Simulation summary

BaYAu2Ge2 [P-3m1] was studied in DFT-r2SCAN, where its Ge 4s electron count per atom (filled states) equals 1.6, its occupied Ge 4s band center relative to the Fermi level equals -8.44 eV, its Ge 4p electron count per atom (filled states) equals 3.5 and its occupied Ge 4p band center relative to the Fermi level equals -2.40 eV. TiGeTe3 [Pnma] was studied in r²SCAN+rVV10, where its Ti 3d electron count per atom (filled states) equals 2.8, its occupied Ti 3d band center relative to the Fermi level equals -2.54 eV, its Ge 4s electron count per atom (filled states) equals 1.8, its occupied Ge 4s band center relative to the Fermi level equals -7.68 eV, its Ge 4p electron count per atom (filled states) equals 2.2 and its Te 5s electron count per atom (filled states) equals 1.8. Within DFT-r2SCAN, LiSm2OsO6 [P21/c] is found to have a Sm 5d electron count per atom (filled states) of 1.2, a centre of gravity of the occupied Sm 5d states with respect to the top of the valence band of -4.16 eV, an Os 5d electron count per atom (filled states) of 5.3, a centre of gravity of the occupied Os 5d states with respect to the top of the valence band of -4.53 eV, an O 2p electron count per atom (filled states) of 4.9 and a centre of gravity of the occupied O 2p states with respect to the top of the valence band of -3.59 eV. Within DFT-r2SCAN, HfPd8Sb2 [Immm] is found to have a Sb 5p electron count per atom (filled states) of 3.3 and an occupied Sb 5p band center relative to the Fermi level of -4.46 eV. LuOCl [R-3m] was studied in r²SCAN+rVV10, where its Lu 5d electron count per atom (filled states) equals 1.3, its centre of gravity of the occupied Lu 5d states with respect to the top of the valence band equals -2.52 eV, its Lu 4f electron count per atom (filled states) equals 14, its centre of gravity of the occupied Lu 4f states with respect to the top of the valence band equals -1.88 eV, its O 2p electron count per atom (filled states) equals 4.9 and its centre of gravity of the occupied O 2p states with respect to the top of the valence band equals -2.10 eV. Within r²SCAN+rVV10, Tl5PaS6 [C2/m] is found to have a S 3p electron count per atom (filled states) of 4.4 and an occupied S 3p band center relative to the Fermi level of -2.49 eV. Within DFT-r2SCAN, BaAu2Ga3 [C2/m] is found to have a Ga 4p electron count per atom (filled states) of 2.2 and an occupied Ga 4p band center relative to the Fermi level of -3.38 eV. ZnMn2GeO6 [R3] was studied in r²SCAN+U, where its Ge 4p electron count per atom (filled states) equals 0.9, its centre of gravity of the occupied Ge 4p states with respect to the top of the valence band equals -5.99 eV, its O 2p electron count per atom (filled states) equals 5.1 and its centre of gravity of the occupied O 2p states with respect to the top of the valence band equals -4.18 eV. Within DFT-r2SCAN, Ba5InGe2 [I4/mcm] is found to have a Ba 5p electron count per atom (filled states) of 6.0, an occupied Ba 5p band center relative to the Fermi level of -14.21 eV, an In 5s electron count per atom (filled states) of 1.7, an occupied In 5s band center relative to the Fermi level of -4.90 eV, an In 5p electron count per atom (filled states) of 3.2 and an occupied In 5p band center relative to the Fermi level of -0.79 eV. La3Y2NpN6 [C2/m] was studied in DFT-r2SCAN, where its La 5d electron count per atom (filled states) equals 1.5, its occupied La 5d band center relative to the Fermi level equals -2.75 eV, its La 4f electron count per atom (filled states) equals 0.2, its occupied La 4f band center relative to the Fermi level equals -2.48 eV, its Y 4d electron count per atom (filled states) equals 1.4 and its occupied Y 4d band center relative to the Fermi level equals -2.76 eV. Within DFT-r2SCAN, Ca2Au3 [Immm] is found to have an Au 5d electron count per atom (filled states) of 9.8 and an occupied Au 5d band center relative to the Fermi level of -4.66 eV. Within DFT-r2SCAN, Ba2SnO2Se2 [I4/mmm] is found to have a Ba 5p electron count per atom (filled states) of 5.9, a centre of gravity of the occupied Ba 5p states with respect to the top of the valence band of -11.52 eV, a Sn 5s electron count per atom (filled states) of 1.0, a centre of gravity of the occupied Sn 5s states with respect to the top of the valence band of -6.86 eV, a Sn 5p electron count per atom (filled states) of 1.2 and a centre of gravity of the occupied Sn 5p states with respect to the top of the valence band of -3.77 eV. Within DFT-r2SCAN, Fe3Rh2Ir3 [Pmmm] is found to have a Fe 3d electron count per atom (filled states) of 6.5, an occupied Fe 3d band center relative to the Fermi level of -3.54 eV, a Rh 4d electron count per atom (filled states) of 8.3, an occupied Rh 4d band center relative to the Fermi level of -3.09 eV, an Ir 5d electron count per atom (filled states) of 8.0 and an occupied Ir 5d band center relative to the Fermi level of -3.38 eV. NaAc(TeO3)2 [C2/c] was studied in DFT-r2SCAN, where its Te 5p electron count per atom (filled states) equals 2.0, its centre of gravity of the occupied Te 5p states with respect to the top of the valence band equals -4.09 eV, its O 2p electron count per atom (filled states) equals 4.9 and its centre of gravity of the occupied O 2p states with respect to the top of the valence band equals -2.32 eV. Ba4Mg(CN2)4F2 [P21/c] was studied in DFT-r2SCAN, where its F 2p electron count per atom (filled states) equals 5.8 and its centre of gravity of the occupied F 2p states with respect to the top of the valence band equals -3.85 eV. Within DFT-r2SCAN, YCo2RuGa4 [R-3m] is found to have a Ga 4s electron count per atom (filled states) of 1.1, an occupied Ga 4s band center relative to the Fermi level of -7.03 eV, a Ga 4p electron count per atom (filled states) of 2.2 and an occupied Ga 4p band center relative to the Fermi level of -3.53 eV. Sr2InMoO6 [I4/mmm] was studied in r²SCAN+U, where its O 2p electron count per atom (filled states) equals 5.1 and its centre of gravity of the occupied O 2p states with respect to the top of the valence band equals -3.68 eV. Within r²SCAN+U, Cs2PuBr5Cl [Cm] is found to have a Cs 5p electron count per atom (filled states) of 6.0, a centre of gravity of the occupied Cs 5p states with respect to the top of the valence band of -6.63 eV, a Pu 6d electron count per atom (filled states) of 2.3, a Pu 5f electron count per atom (filled states) of 4.9, a centre of gravity of the occupied Pu 5f states with respect to the top of the valence band of -1.62 eV and a Br 4p electron count per atom (filled states) of 5.4. Fe6GaGe [P4/mmm] was studied in DFT-r2SCAN, where its Ge 4s electron count per atom (filled states) equals 1.5, its occupied Ge 4s band center relative to the Fermi level equals -10.14 eV, its Ge 4p electron count per atom (filled states) equals 3.4 and its occupied Ge 4p band center relative to the Fermi level equals -4.64 eV. W2PdPt8 [C2/m] was studied in DFT-r2SCAN, where its W 5d electron count per atom (filled states) equals 4.8, its occupied W 5d band center relative to the Fermi level equals -3.61 eV, its Pd 4d electron count per atom (filled states) equals 9.3, its occupied Pd 4d band center relative to the Fermi level equals -2.75 eV, its Pt 5d electron count per atom (filled states) equals 8.9 and its occupied Pt 5d band center relative to the Fermi level equals -3.79 eV. Y2NiB4O10 [P21/c] was studied in r²SCAN+U, where its Y 4d electron count per atom (filled states) equals 1.1, its centre of gravity of the occupied Y 4d states with respect to the top of the valence band equals -3.38 eV, its Ni 3d electron count per atom (filled states) equals 8.2, its centre of gravity of the occupied Ni 3d states with respect to the top of the valence band equals -2.61 eV, its B 2p electron count per atom (filled states) equals 1.0 and its centre of gravity of the occupied B 2p states with respect to the top of the valence band equals -5.81 eV. Within DFT-r2SCAN, ordered Cs1.5Rb0.5CdSn [Pm] is found to have a Sn 5s electron count per atom (filled states) of 1.7, a centre of gravity of the occupied Sn 5s states with respect to the top of the valence band of -6.23 eV, a Sn 5p electron count per atom (filled states) of 3.9 and a centre of gravity of the occupied Sn 5p states with respect to the top of the valence band of -0.94 eV. RbCu2I3 [Pnma] was studied in r²SCAN+rVV10, where its Rb 4p electron count per atom (filled states) equals 6.0, its centre of gravity of the occupied Rb 4p states with respect to the top of the valence band equals -10.98 eV, its Cu 3d electron count per atom (filled states) equals 9.9, its centre of gravity of the occupied Cu 3d states with respect to the top of the valence band equals -1.36 eV, its I 5p electron count per atom (filled states) equals 5.5 and its centre of gravity of the occupied I 5p states with respect to the top of the valence band equals -2.74 eV. Within DFT-r2SCAN, Ag8Zn [I4/mmm] is found to have an Ag 4d electron count per atom (filled states) of 9.9, an occupied Ag 4d band center relative to the Fermi level of -4.84 eV, a Zn 3d electron count per atom (filled states) of 10 and an occupied Zn 3d band center relative to the Fermi level of -7.72 eV. Within DFT-r2SCAN, AuGe13Si17P [Pm] is found to have a Si 3p electron count per atom (filled states) of 2.7, an occupied Si 3p band center relative to the Fermi level of -4.07 eV, a P 3p electron count per atom (filled states) of 3.7 and an occupied P 3p band center relative to the Fermi level of -4.24 eV. MnCoGa2 [I4/mmm] was studied in DFT-r2SCAN, where its Ga 4p electron count per atom (filled states) equals 2.5 and its occupied Ga 4p band center relative to the Fermi level equals -4.38 eV. Within r²SCAN+U+rVV10, CsMn2InCl6 [C2/c] is found to have an In 5p electron count per atom (filled states) of 0.9, a Cl 3p electron count per atom (filled states) of 5.6 and a centre of gravity of the occupied Cl 3p states with respect to the top of the valence band of -3.01 eV. Al(OH)2Br·2H2O [C2/c] was studied in r²SCAN+rVV10, where its Br 4p electron count per atom (filled states) equals 5.6 and its centre of gravity of the occupied Br 4p states with respect to the top of the valence band equals -0.27 eV. Within DFT-r2SCAN, Au2ZnSn [Pmmn] is found to have a Sn 5p electron count per atom (filled states) of 2.8 and an occupied Sn 5p band center relative to the Fermi level of -3.46 eV. YNiPdGe2 [I-4m2] was studied in DFT-r2SCAN, where its Y 4d electron count per atom (filled states) equals 2.0, its occupied Y 4d band center relative to the Fermi level equals -2.60 eV, its Ni 3d electron count per atom (filled states) equals 8.9, its occupied Ni 3d band center relative to the Fermi level equals -1.80 eV, its Pd 4d electron count per atom (filled states) equals 9.3 and its occupied Pd 4d band center relative to the Fermi level equals -3.93 eV. Within r²SCAN+rVV10, RbInBr2 [P4/mmm] is found to have a Rb 4p electron count per atom (filled states) of 6.0, a centre of gravity of the occupied Rb 4p states with respect to the top of the valence band of -10.68 eV, an In 5s electron count per atom (filled states) of 1.9, a centre of gravity of the occupied In 5s states with respect to the top of the valence band of -3.14 eV, an In 5p electron count per atom (filled states) of 0.8 and a Br 4p electron count per atom (filled states) of 5.6. Within DFT-r2SCAN, Mg6Ga5Ge [Cmmm] is found to have a Ge 4p electron count per atom (filled states) of 3.4 and an occupied Ge 4p band center relative to the Fermi level of -3.12 eV.